First-principles data

Calculations on ordered Mg2Al0.5In0.5B6 in Immm, #71 with DFT (PBEsol) yield an E_f of -0.01 eV per atom.
Calculations on ordered Hf0.5Zr0.5O2 in Pmmn, #59 with DFT (PBE) yield an E_f of -3.42 eV per atom.
Calculations on 3C-carborundum (110) in F-43m, #216 (13.9 Å film with H-terminated surfaces) with PBE+D3 yield an ionization potential of 5.06 eV.
Calculations on the (11-20) surface of BaSrF4 in R-3m (6.4 Å film) with LDA (VWN) (remark: doubtful: it includes the strain energy of another functional's geometry) yield a surface energy γ of 0.59 J m⁻².
With DFT (PBEsol), we obtain for NbO4Ti (100) in I-4m2, #119 (5.9 Å thin film) a WF of 3.53 eV.
With PET-MAD-S 1.6 (machine-learned potential), we obtain for HfSnC2 in Cm a bulk elastic modulus of 147 GPa.
Calculations on Mn3SeTe2 in P-3m1, #164 with DFT (PBEsol) yield a D(E) averaged from about 0.4 eV below to about 0.4 eV above EF of 0.727 states/eV per atom, a degree of spin polarisation around EF of -36.68 % and a maximum local spin moment of 3.940 Bohr magnetons.
With DFT-LDA, we obtain for a 2D slab of TiS2 (titanium disulphide) in P-3m1, #164 (1 monolayer) an energy of cleavage of 0.37 J m⁻².
With SevenNet-l3i5 (machine-learned potential), we obtain for a neutral missing gallium atom in GaNbO4 (gallium orthoniobate) in Pmc21, #26 (24-site supercell, all Δμ = 0 relative to the elemental phases) a defect formation energy of 5.23 eV.
With r2SCAN+D3(BJ), we obtain for Cl substituting for Se (site 1 of 3) in NbMoSe3Te in P3m1 (1 in 12) (remark: doubtful: the cells may differ in a second way, such as a distortion that only some of them made, so their differences needn't come from the stated change) a D(E) averaged from about 0.4 eV below to about 0.4 eV above EF of 0.539 states/eV per atom.
With DFT (PBEsol), we obtain for the (001) surface of MnFeAl2Sn2 in P-4m2 (6.0 Å film) a D(E) averaged from about 0.2 eV below to about 0.2 eV above EF of 0.833 states/eV per atom, a degree of spin polarisation around EF of -34.16 % and a maximum local spin moment of 2.332 Bohr magnetons.
With WC, we obtain for antimony incorporated on the cadmium sublattice in CdS3Zn2 in P3m1, #156 (1 out of 4) a calculated maximum gap around the Fermi energy of 1.261 eV and a calculated ε(lowest unoccupied) − ε(highest occupied) of 0.000 eV.
Calculations on MoNi4Ti in C2/m, #12 with PET-OMat-S (machine-learned potential) yield a bulk elastic modulus of 196 GPa.
Calculations on the (100) surface of AgInS2 in Pna21 (10.5 Å film) with HSE06@PBE yield an ionization potential of 6.50 eV.
With DFT (PBEsol), we obtain for a (100)-oriented surface of Mn2Sb (dimanganese antimonide) in P4/nmm, #129 (7.7 Å thin film) (remark: not the ground state) a degree of spin polarisation around EF of -9.28 % and a maximum local spin moment of 3.181 Bohr magnetons.
With DFT (PBE), we obtain for AlAs2In2P (11-20) in P3m1, #156 (8.4 Å thin film) a calculated direct band gap of 1.222 eV.
Calculations on a (111)-oriented surface of Cs2TeCl6 (cesium hexachlorotellurate(IV)) in Fm-3m, #225 (17.4 Å thin film) with DFT (PBEsol) yield an EA of 3.75 eV.
Calculations on the (010) surface of GaAl4P4As in Cm (5.9 Å film) with DFT (PBE) yield an EA of 5.07 eV.
Calculations on AlBr2Cl4Sc in P-1, #2 with GW (G₀W₀@PBE) yield a calculated energy gap of 4.43 eV.
Calculations on a neutral missing carbon atom (site 1 of 5) in Al4C5HfZr in R3m, #160 (33-atom supercell) with r2SCAN meta-GGA yield a D(E) averaged from about 0.4 eV below to about 0.4 eV above EF of 0.119 states/eV per atom.
Calculations on a 2D slab of 4H-gallium monoselenide (2-layer slab) with r2SCAN+D3(BJ)-ATM yield an electron band mass of 0.16 mₑ.
With DFT (PBEsol), we obtain for Cu2Sb-type manganese aluminum germanide (100) (3.8 Å thin film) a magnetic moment per atom of 1.00 μB per atom.
With PET-OMat-S (machine-learned potential), we obtain for the (110) surface of rock-salt ZrN in Fm-3m (6.4 Å film) a surface energy γ of 2.31 J m⁻².
Calculations on a 2D slab of BiSe4Ta with RPBE yield a WF of 5.32 eV.